First-principles data

| Crystal | Symmetry | Theory | Permittivity at 633 nm (ε1) | Permittivity at 633 nm (ε2) |
|---|---|---|---|---|
| VCrB₄ | P6/mmm, #191 | r²SCAN | -4.8 | 22 |
| Y₂Pt₆ZnB | R3̄m, #166 | r²SCAN | 4.4 | 23 |
| Ni₄Pd₅Ag | P4/mmm, #123 | r²SCAN | -14 | 18 |
| ScRh₂Sb₂ | Pmmn, #59 | r²SCAN | 1.3 | 19 |
| Y5ZnTe4 | I4/m | r2SCAN+rVV10 | 1.9 | 8.1 |
| Mg₂Pd₃Sn₃ | P6₃/mcm, #193 | r²SCAN | -9.1 | 24 |
| Nb₃AuC | Cmcm, #63 | r²SCAN | 3.4 | 26 |
| MnNiCu2 | P4/mmm | r²SCAN | -7.2 | 21 |
| Ba₂Au₆SnSi | R3̄m, #166 | r²SCAN | -6.2 | 16 |
| LaYCuGa | F4̄3m, #216 | r²SCAN | -1.1 | 17 |
| CaP₃ (calcium triphosphide) | C2/m, #12 | r²SCAN | 14 | 4.4 |
| WRu5Ga4 | P4/mmm | r²SCAN | 6.5 | 17 |
| Ag₂Zn₈Ga | C2/m, #12 | r²SCAN | -32 | 18 |
| Cu₃Al | R3̄m, #166 | r²SCAN | -10 | 5.2 |
| Ti4Nb2Mo | P-1 | r²SCAN | -5.6 | 22 |
| ErCo₃B₂ | P6/mmm, #191 | r²SCAN | -1.2 | 20 |
| CaIrSn₂ | Cmcm, #63 | r²SCAN | 3.9 | 15 |
| Sr2ZrPt4Sn3 | P-4m2 | r²SCAN | -1.6 | 9.9 |
| Mg₈Zn₂In | C2/m, #12 | r²SCAN | -30 | 20 |
| PrSi (praseodymium monosilicide) | Pnma, #62 | r²SCAN | 8.0 | 15 |
| Ba₂AuZnGe₂ | P6̄m2, #187 | r²SCAN | -0.73 | 15 |
| BaPd₂Al₃ | Cmcm, #63 | r²SCAN | -4.5 | 16 |
| NbNi₉Sn₂ | P4/mmm, #123 | r²SCAN | -7.2 | 26 |
| Hf3B3C | Cmcm | r²SCAN | 8.1 | 17 |